First-principles data

Compound  Space group  Functional  net magnetization [μ_B/atom]
C₆P₂O₅  C2  r2SCAN  0.00
FeTaO₄ (iron orthotantalate)  Cmmm  r2SCAN+U  0.00
AsTeS  Pba2  r2SCAN+D4  0.00
Li₂Si₄O₉ (lithium tetrasilicate)  C2  r2SCAN  0.00